crystal  symmetry  case  theory  remark  E_form [eV/atom]
Nb2CSb  R-3m  -  HSE  doubtful: it includes the strain energy of another functional's geometry  -0.50
PdAu2Zn6  C2/m  -  GGA-PBEsol  -  -0.28
SrMg4Ga2  Cmmm, no. 65  -  PET-OMAD-S (machine-learned potential)  -  -0.24
ScV2B6  P6/mmm, no. 191  -  DFT-LDA  doubtful: it includes the strain energy of another functional's geometry  -0.86
Zr3MoAl2N2  P3m1, no. 156  -  HSE  doubtful: it includes the strain energy of another functional's geometry  -0.92
Sr2ScO3Cl  P4/nmm  -  HSE  -  -3.17
LiInSi2O6 pyroxene  -  -  vdW-DF  doubtful: it includes the strain energy of another functional's geometry  -2.44
Ga8AsP3Sb4  C2/m, no. 12  -  MACE-MPA-0 (machine-learned potential)  -  -0.02
SrZnIn2Sn  I4mm, no. 107  -  r²SCAN  -  -0.40
Ag4Bi3SbO4S4  I4mm, no. 107  -  SevenNet-l3i5+D3(BJ) (machine-learned potential)  -  -0.72
orthorhombic Cu2ZnGeS4  -  -  PET-OMAD-S (machine-learned potential)  -  -0.49
Ca3Y  P4/nmm, no. 129  -  r²SCAN  -  0.03
Nb2BAs  P6_3/mmc, no. 194  -  r²SCAN  -  -0.80
YAuSi  P-62m  -  GGA-PBEsol  -  -0.88
Ni3Co  P6_3/mmc, no. 194  -  BEEF-vdW  -  0.02
B4CO4  I-4, no. 82  -  r²SCAN  -  -1.85
InAlTe3  R3m  sheet, 1 layer  rVV10  -  -0.18
TiCoAgAl  P4mm  -  HSE  doubtful: it includes the strain energy of another functional's geometry  -0.12
Cu7Zn2Ga2  Imm2  -  MACE-MPA-0 (machine-learned potential)  -  -0.05
SrAuSbTe3  P21/m  -  rSCAN  doubtful: it includes the strain energy of another functional's geometry  -0.66
Mg2Hg4MnZnTe8  I-42m, no. 121  -  GGA-PBEsol  -  -0.31
Ti4Ru5Al  P4/mmm  -  r²SCAN  -  -0.86
BaCu2InSe4  I-42m, no. 121  -  N12  -  -0.63
Ti2IrRh  Cmcm  -  r²SCAN  -  -0.90